Simulation summary

Crystal & Space group & Case & Theory & Remark & Result & experimental value \\
\hline
8H-SiC & P63mc & -2.4% biaxial strain in the (11-20) plane, other dimensions held & WC & - & reciprocal of the direction-averaged inverse hole effective mass 0.595 m₀ & unstrained SiC (phase not stated): hole mass 1 m_e \\
C$_{14}$H$_{12}$N$_{2}$O$_{4}$ & P-1 & -1.6% (001) biaxial strain & DD-RSH-CAM & - & calculated E$_{gap}$ 5.84 eV & - \\
Ga3 In2 P4 Sb1 & R3m & - & DFT-r2SCAN & - & lattice parameter along the a axis 4.081 Å; lattice constant c 50.13 Å; calculated density 4.716 g cm⁻³; ⟨d$_{NN}$⟩ 2.439 Å; smallest first-neighbour distance of indium 2.523 Å; distance from indium to the furthest atom in its first coordination sphere 2.561 Å & - \\
Cd1 Se4 Te2 Zn5 & P31m & -1.6% (0001) biaxial strain & DFT-HSE06 & - & strain perpendicular to the (0001) plane 0.999 % & - \\
antimony selenide (Sb$_{2}$Se$_{3}$) & - & two-dimensional crystal & WC & - & calculated minimum direct band gap 0.890 eV & - \\
Nb3 O8 Sn1 & P2 & - & DFT-PBEsol & - & atomic volume 12.6 Å3/atom & - \\
Au2 Mg1 Y1 & P6$_{3}$/mmc & - & WC & - & atomic volume 20.4 Å3/atom & - \\
C2 Ge2 Ti1 W3 & P3m1 & using the Nb$_{3}$TiC$_{2}$Ge$_{2}$ cell parameters & PET-MAD-S 1.6 (machine-learned potential) & - & incompressibility 139 GPa & - \\
C$_{6}$H$_{9}$N$_{3}$S$_{2}$ & P2$_{1}$ & -1.5% (001) biaxial strain & HSE06+D3(BJ) & doubtful: the cell isn't fully relaxed & calculated E$_{gap}$ 2.71 eV & - \\
NbS2 & - & sheet, +2% uniaxial strain in its plane, at right angles to a shortest lattice vector, other dimensions held & WC & - & work function 5.29 eV & - \\
Na2 Se4 Si1 Sr1 & I-42m & - & PET-OMat-S (machine-learned potential) & doubtful: the cell is unstable against strain in DFT & elastic stiffness c11 47.79 GPa; elastic stiffness c12 10.36 GPa; elastic stiffness c13 15.53 GPa; elastic stiffness c33 47.34 GPa; elastic stiffness c44 7.71 GPa & - \\
Ir1 Mo3 V4 & P4/mmm & - & DFT (LDA) & - & optical reflectivity at a wavelength of 589 nm 65.64 %; refractive index at a wavelength of 589 nm 3.528; extinction coefficient at 589 nm 4.536; refractive index at a wavelength of 193 nm 0.848; extinction coefficient at 193 nm 2.893 & - \\
Cd3 Se3 Te2 Zn2 & Cm & uniaxially strained by -0.75% along [100] & GW (G₀W₀@PBEsol) & - & calculated E$_{gap}$ 1.16 eV & - \\
Au3 In2 Ni2 Pd2 & P-1 & P-1 atomic arrangement with 43% mixed pairs & MACE-MPA-0 (machine-learned potential) & - & atomic volume 16.3 Å3/atom & - \\
Hf3 N6 V1 Zr2 & P3m1 & +1% (0001) biaxial strain & HISS & - & calculated E$_{gap}$ 0.00 eV & - \\
PdNi4Cu4In3 & P3m1 & - & PET-OMat-S (machine-learned potential) & - & elastic stiffness c11 212.5 GPa; elastic stiffness c12 108.7 GPa; elastic stiffness c13 84.08 GPa; elastic stiffness c33 203.0 GPa; elastic stiffness c44 19.54 GPa & - \\
Al3 Co4 Ti1 & I4/mmm & - & PET-OMat-S (machine-learned potential) & - & incompressibility 177 GPa & - \\
Cs3 In3 P2 & R-3m & - & SevenNet-0 (machine-learned potential) & doubtful: it relaxed to a cell whose proportions differ from the given one's by over 8% & ΔE$_{f}$ -0.17 eV atom⁻¹ & - \\
TiZrO4 & C2/m & - & DFT-r2SCAN & doubtful & electron effective mass m* 3.56 m₀ & - \\
C$_{7}$H$_{8}$Cl$_{2}$O$_{4}$ & C2 & external pressure of 2 GPa & r2SCAN+D3(BJ) & doubtful: two programs disagree under rVV10 & reciprocal of the direction-averaged inverse hole effective mass 7.674 m₀ & - \\
Ga1 La2 Te1 & P4/mmm & - & DFT (LDA) & - & density of electronic states g(E) within roughly 0.2 eV on either side of the Fermi level 0.830 states/eV per atom; mean Fermi velocity ⟨v$_{F}$⟩ 3.307 10⁵ m/s & - \\
Ni5AgSe & P4/mmm & - & DFT-PBEsol & - & elastic stiffness c33 222.4 GPa; elastic stiffness c44 73.73 GPa; ν (Hill average) 0.363; speed of sound (longitudinal, polycrystalline) 5.223 km s⁻¹; transverse sound velocity v$_{t}$ of the polycrystalline aggregate 2.422 km s⁻¹; Θ$_{D}$ (elastic) 350.4 K & - \\
ZrNiAs & Cmcm & - & DFT-r2SCAN & - & calculated E$_{gap}$ 0.00 eV & - \\
Cd2 O1 Se1 & P4/nmm & - & BEEF-vdW & - & ΔE$_{f}$ -0.73 eV atom⁻¹ & - \\